First-principles data

crystal, symmetry, system, method, atomic volume [Å³/atom]
Ta2IrAl3, P63/mmc, -, MACE-MPA-0 (machine-learned potential), 15.6
TiWAl6, C2/m, +1% uniaxial strain along [100], GGA-PBEsol, 15.2